Simulation summary

(101) tetragonal BaFe₂As₂ surface, 7.6 Å film | r²SCAN (remark: doubtful: it includes the strain energy of another functional's geometry) | surface energy 1.22 J/m2
(0001) Re surface (P6₃/mmc), 15.7 Å film | WC | surface energy 2.99 J/m2
(11-20) Co₂Pd surface (P-3m1), 3.9 Å film | PET-OMat-S (machine-learned potential) | surface energy 1.93 J/m2
(110) LaIr₂As₂ surface (P4/nmm), 4.3 Å film | GGA-PBE | surface energy 0.84 J/m2
(110) rock-salt YN surface (Fm-3m), 5.2 Å film | PET-OMat-S+D3(BJ) (machine-learned potential) | surface energy 2.81 J/m2
(11-20) Ga₃NAs₂ surface (P3m1), 7.4 Å film | PET-OMAD-S (machine-learned potential) | surface energy 0.28 J/m2
(11-20) NaBiSSe surface (R3m), 8.2 Å film | PET-MAD-S 1.6 (machine-learned potential) | surface energy 0.40 J/m2
(100) LaFe₂AsN surface (Cmcm), 3.8 Å film | GGA-PBEsol (remark: doubtful) | surface energy 1.59 J/m2